free-standing wz-AlN(11-20) (bulk space group P6_3mc, thickness of 3 cation layers), uncovered surfaces by r2SCAN+rVV10 (remark: not checked against measurements) -> average bond length of 3-fold coordinated surface N 1.82 angstrom, average net atomic charge (Bader) of surface nitrogen with 3 cation neighbors -2.34 e